[r2SCAN] Ir-Fe-Ga compound Ir2FeGa (P42/mmc, tetragonal): average volume per atom = 13.6 Å3/atom